First-principles data

[PBEsol on HSE06 geometries] zincblende GaAs, v_Ga-B_Ga associate, charge -1, spin 1, about Cs symmetry, nucleus: As with 4 Ga at 2.45 to 2.48 Å, 7.9 Å from the atom with the most spin, mean of 2 alike: quadrupole coupling eQVzz/h of ⁷⁵As = 10.1 MHz, net spin on the atom (in its Voronoi cell) = 0.041 electrons